Simulation summary

[HSE06 (partly with r2SCAN force constants) + T-matrix and Boltzmann transport] 3C-SiC, C-site Cr, charge +2, 2 unpaired electrons, Cr relaxed off the site, like an interstitial beside a vacancy, no free-carrier scattering, 1e20 defects/cm³ (remark: the same calculation in r2SCAN missed its lab check on dopants that give free carriers; the defect's scattering is probably a little low; leaves out scattering by the defect's spin or reorientation; from a small supercell, whose images affect the defect strongly; the force constants are rough): average phonon-defect relaxation rate 1/τ at 2 THz, force-constant change only = 1.0 ns⁻¹, average phonon-defect relaxation rate 1/τ at 3 THz, force-constant change only = 9.5 ns⁻¹, average phonon-defect relaxation rate 1/τ at 4 THz, force-constant change only = 140 ns⁻¹, average phonon-defect relaxation rate 1/τ at 6 THz, force-constant change only = 190 ns⁻¹, average phonon-defect relaxation rate 1/τ at 8 THz, force-constant change only = 210 ns⁻¹, average phonon-defect relaxation rate 1/τ at 12 THz, force-constant change only = 170 ns⁻¹